DFT results

Q: What does r2SCAN on r2SCAN+rVV10 geometries give for an N atom (in NH2; bonded to 2 H, and to Ti of the surface) of the adsorbed product of the step NH3 → NH2* + H* (NH3 dissociates at a bond to H) on bare TiN(100) (coverage 0.86 per nm²) (remark: the program warned about the relaxation's electronic state; the product may have lower forms)?
A: The atoms-in-molecules (AIM) charge on N in the ground state is -1.32 e, the Bader charge on core-ionised N, counting the hole's positive charge is -1.28 e and the Bader electrons gained by the adsorbate upon core-hole creation (overestimates the charge transfer) is 0.46.

Task: estimate the DFT (r2SCAN) result for F on N's site next to In on Ga's site in wurtzite GaN (P63mc) (charge 0, atom: N with 3 Ga at 1.90 to 1.92 Å and 1 In at 2.18 Å, 2.2 Å from the defect).
Answer: QTAIM atomic charge of N in the ground state -1.61 e and N Bader charge variation ΔQ with respect to the perfect lattice 0.00 e

Task: estimate the r2SCAN on r2SCAN+rVV10 geometries result for an N atom (bonded to 2 N, and to Co of the surface) of intact adsorbed benzotriazole on clean Co(0001) surface (coverage 1.19 per nm²).
Answer: atoms-in-molecules (AIM) charge on N in the ground state -0.19 e, Bader charge on core-ionised N, counting the hole's positive charge -0.46 e, N local magnetic moment (spin part, ground state) -0.11 μ_B, N atomic spin moment (core-hole state) 0.04 μ_B and Bader electrons gained by the adsorbate upon core-hole creation (overestimates the charge transfer) 0.96

Q: What does DFT (r2SCAN) give for an added nitrogen atom in amorphous Ta50N32O18 (in one cell, at the highest saddle of the easiest endless path, with nearby atoms Ta 1.98, Ta 2.03, Ta 2.08, Ta 2.13 Å away) (remark: a learned potential made the glass)?
A: The N net atomic charge (Bader partitioning) is -1.55 e, the estimated partial volume per N atom is 7.1 Å³ and the max. host atom displacement (Ta moves most) is 0.37 Å.

Task: estimate the r2SCAN on r2SCAN+rVV10 geometries result for an N atom (in C3H8N; bonded to 2 C, and to 2 Si of the surface) of the adsorbed product of the step Hf(NEtMe)4 → Hf(NEtMe)3* + NEtMe* on bare α-quartz SiO2(0001), closed by siloxane bridges (coverage 0.70 per nm²) (remark: the product may have lower forms).
Answer: atoms-in-molecules (AIM) charge on N in the ground state -1.63 e, Bader charge on core-ionised N, counting the hole's positive charge -1.38 e and Bader electrons gained by the adsorbate upon core-hole creation (overestimates the charge transfer) 0.20

Q: What does DFT (r2SCAN) give for a nearest-neighbor V_Se–N_Se pair in zincblende zinc selenide (F-43m, No. 216) (charge -1, atom: N with 4 Zn at 1.91 to 1.98 Å, part of the defect)?
A: The QTAIM atomic charge of N in the ground state is -1.44 e.

Task: estimate the DFT (r2SCAN) result for an added N atom (bonded to 3 Mo at 2.08 to 2.26 Å and 2 Hf at 2.20 to 2.24 Å; 1.4 Å outside the electrode's outer plane) at N on O's site (1.4 Å outside the electrode's outer plane) in a stack of Mo(110)/monoclinic HfO2(010)/Mo(110) stack (remark: one small model of the interface).
Answer: nitrogen net charge from Bader partitioning of the ground-state density -1.61 e

Q: What does r2SCAN on r2SCAN+rVV10 geometries give for an N atom (in BClH3N2; bonded to H, B and N) of the adsorbed product of the step N-BCl2* + N2H4 → N-BCl(NHNH2)* + HCl (earlier: BCl3 binds at N-H and loses Cl as HCl) on β-Si3N4(0001) with 6.0 NH2 and 6.0 NH per nm² (coverage 0.67 per nm²) (remark: the product may have lower forms)?
A: The atoms-in-molecules (AIM) charge on N in the ground state is -1.22 e, the Bader charge on core-ionised N, counting the hole's positive charge is -1.11 e and the Bader electrons gained by the adsorbate upon core-hole creation (overestimates the charge transfer) is 0.18.

Task: estimate the DFT (r2SCAN) result for an added nitrogen atom in amorphous TiN (in one cell, at the highest saddle of the easiest endless path, with nearby atoms N 1.40, Ti 2.01, Ti 2.04, Ti 2.54 Å away) (remark: a learned potential made the glass).
Answer: N net atomic charge (Bader partitioning) -1.00 e, estimated partial volume per N atom 6.2 Å³ and max. host atom displacement (N moves most) 0.75 Å

Q: What does DFT (r2SCAN) give for a nearest-neighbor N_O–F_O pair in rhombohedral lanthanum aluminate (charge 0, atom: N with 2 Al at 1.88 to 1.91 Å and 4 La at 2.52 to 2.76 Å, part of the defect)?
A: The QTAIM atomic charge of N in the ground state is -2.02 e.

Task: estimate the DFT (r2SCAN) result for an N atom (bonded to 5 Ti at 2.07 to 2.14 Å; in the electrode's outer plane) in a stack of Ta2O5 (amorphous) contacted on both sides by TiN(001) (remark: one small model of the interface).
Answer: nitrogen net charge from Bader partitioning of the ground-state density -1.70 e

Q: What does DFT (r2SCAN) give for nitrogen hopping between interstitial positions in Au (gold) (Fm-3m, No. 225) (at the highest saddle for diffusion in three dimensions, N next to 6 Au)?
A: The partial charge on nitrogen from Bader analysis is -0.76 e and the volume of the N atom's Bader basin is 9.2 Å³.